DFT results

Task: estimate the rev-vdW-DF2 result for the reaction Ti(N(CH3)2)2(NH)* → Ti(N(CH3)2)(NH)* + N(CH3)2* on N/Ti-terminated TiN(100).
Answer: length of the breaking Ti-N bond in the transition state 2.98 angstrom, ν_imag of the transition state (magnitude, slab frozen) 148 cm^-1, Bader charge on the adsorbate in the transition state (net) -0.65 e and zero-point vibrational energy correction to the forward reaction barrier -0.03 eV